Computed values

crystal  space group  functional  imaginary part of the interband dielectric function at 0.5 eV  imaginary part of the interband dielectric function at 0.75 eV  imaginary part of the interband dielectric function at 1 eV  imaginary part of the interband dielectric function at 1.25 eV  imaginary part of the interband dielectric function at 1.5 eV  imaginary part of the interband dielectric function at 2 eV
Ti2MnIr  Fm-3m  DFT-r2SCAN  18  8.7  12  21  28  42